Crystal  Symmetry  Case  Method  Remark  Substitution energy E_sub [eV]
Zr2InN MAX phase  -  Hf_Zr, substituted fraction x = 1/16  DFT-PBEsol  -  0.10
Al8Se7S  Cm  Si_Al (site 8 of 8), substituted fraction x = 1/16  DFT-r2SCAN  doubtful: it includes the strain energy of another functional's geometry  2.23
cubic scandium(III) nitride  -  C_N, substituted fraction x = 1/16  MACE-MPA-0 (machine-learned potential)  -  3.55
C15 Laves phase BaPd2  -  Au_Pd, substituted fraction x = 1/16  DFT-PBEsol  -  0.00
GaAl3As4  P-3m1  Cd substituting for Al (site 2 of 2), 1 in 12  DFT (LDA)  doubtful: it includes the strain energy of another functional's geometry  1.19
YB2C2  C2/m  N_B, substituted fraction x = 1/12  DFT-PBE  -  3.42
MgFeB4  P6/mmm  Mn_Mg, substituted fraction x = 1/4  DFT-PBE  -  -0.01
SnSi5C6  P3m1  Al_Si (site 1 of 5), substituted fraction x = 1/15  DFT-PBE  -  1.13